Simulation summary

CaThSi2 [C2/c], (001) surface
functional: RPBE
RPBE adsorption energy of N: -1.12 eV

Rh2LaP [Cmcm]
functional: r2SCAN meta-GGA
bulk modulus B: 143 GPa

Sn2Nb2O7 [P1]
functional: r2SCAN+rVV10
bulk modulus B: 69 GPa

InTe [P63/mmc]
functional: r2SCAN+rVV10
theoretical density: 5.60 g/cm^3
cohesive energy per atom: 3.01 eV per atom
observed: InTe (tetragonal, I4/mcm): density 6.29 g/cm³

Ag2Ca4NaTe6 [P-3m1]
functional: r2SCAN meta-GGA
theoretical density: 4.82 g/cm^3
energy relative to competing phases: 74 meV/atom
cohesive energy per atom: 3.49 eV per atom
density of states at the Fermi level: 0.42 per eV per atom

SnHfZnBa2O3 [P4/nmm]
functional: r2SCAN meta-GGA
net spin moment: 0.00 μB/atom

WFeCoCs3N4 [P-1]
functional: r2SCAN meta-GGA
remark: the magnetic order is undecided
net spin moment: 0.10 μB/atom

Mg3ZnO4 [Pm-3m]
functional: r2SCAN meta-GGA
net spin moment: 0.00 μB/atom